DFT results

We ran DD-PBE0 on nitrogen incorporated in place of oxygen in an amorphous oxide of In, Ga and Zn in the atomic ratio 5:1:3 (remark: a learned potential made the glass; not checked against measurements, and a related check on crystals missed; the sites that gave a value needn't be typical) and found that its standard deviation over sites of the reaction energy of filling the O vacancy (from ½N2, charge 0 when empty and -1 when filled, Fermi level at the conduction band minimum) is 0.87 eV and its standard deviation over sites of the reaction energy of filling the O vacancy (from ½N2, charge +2 when empty and -1 when filled, Fermi level at the conduction band minimum) is 0.88 eV.
When F-doped amorphous In-Zn-O (one F_O, In:Zn = 1:2) is calculated with HSE06 (relaxed in HSE06) (remark: a learned potential made the glass; not checked against measurements), the standard deviation over sites of the reaction energy of filling the O vacancy (from ½F2, charge +2 when empty and +1 when filled, Fermi level at the conduction band minimum) is 0.66 eV.
We ran HSE06 (relaxed in HSE06) on F on O's site in amorphous In-Ga oxide (In:Ga = 1:5) (remark: a learned potential made the glass; not checked against measurements) and found that its standard deviation over sites of the reaction energy of filling the O vacancy (from ½F2, charge 0 when empty and +1 when filled, Fermi level at the conduction band minimum) is 0.40 eV and its standard deviation over sites of the reaction energy of filling the O vacancy (from ½F2, charge +2 when empty and +1 when filled, Fermi level at the conduction band minimum) is 0.63 eV.
When the fluorine-on-oxygen substitutional defect in InGaZnO4 (amorphous, low density, 4.75 g/cm³) is calculated with HISS (remark: a learned potential made the glass; not checked against measurements; the sites that gave a value needn't be typical), the standard deviation over sites of the reaction energy of filling the O vacancy (from ½F2, charge +2 when empty and +1 when filled, Fermi level at the conduction band minimum) is 0.53 eV.
We ran HISS on Cl-doped amorphous In-Zn-O (one Cl_O, In:Zn = 1:3) (remark: a learned potential made the glass; not checked against measurements) and found that its standard deviation over sites of the reaction energy of filling the O vacancy (from ½Cl2, charge 0 when empty and +1 when filled, Fermi level at the conduction band minimum) is 0.72 eV and its standard deviation over sites of the reaction energy of filling the O vacancy (from ½Cl2, charge +2 when empty and +1 when filled, Fermi level at the conduction band minimum) is 0.85 eV.
When Cl-doped amorphous In-Ga-O (one Cl_O, In:Ga = 1:2) is calculated with HSE06 (relaxed in HSE06) (remark: a learned potential made the glass; not checked against measurements), the standard deviation over sites of the reaction energy of filling the O vacancy (from ½Cl2, charge 0 when empty and +1 when filled, Fermi level at the conduction band minimum) is 0.90 eV and the standard deviation over sites of the reaction energy of filling the O vacancy (from ½Cl2, charge +2 when empty and +1 when filled, Fermi level at the conduction band minimum) is 0.78 eV.
When nitrogen incorporated in place of oxygen in an amorphous oxide of In, Ga and Zn in the atomic ratio 1:2:1 is calculated with HISS (remark: a learned potential made the glass; not checked against measurements, and a related check on crystals missed; the sites that gave a value needn't be typical), the standard deviation over sites of the reaction energy of filling the O vacancy (from ½N2, charge 0 when empty and -1 when filled, Fermi level at the conduction band minimum) is 0.43 eV and the standard deviation over sites of the reaction energy of filling the O vacancy (from ½N2, charge +2 when empty and -1 when filled, Fermi level at the conduction band minimum) is 0.57 eV.
When fluorine incorporated in place of oxygen in an amorphous oxide of In, Ga and Zn in the atomic ratio 1:1:4 is calculated with DFT (r2SCAN) (remark: a learned potential made the glass; not checked against measurements; the sites that gave a value needn't be typical), the standard deviation over sites of the reaction energy of filling the O vacancy (from ½F2, charge 0 when empty and +1 when filled, Fermi level at the conduction band minimum) is 0.29 eV and the standard deviation over sites of the reaction energy of filling the O vacancy (from ½F2, charge +2 when empty and +1 when filled, Fermi level at the conduction band minimum) is 0.16 eV.